Computed values

* surface reaction SiH2F_ads → SiH2_ads + F_ads on single-crystal Ru(0001): r²SCAN+rVV10//rev-vdW-DF2 (remark: not checked against measurements) reaction energy E_rxn, non-interacting separate adsorbates 1.11 eV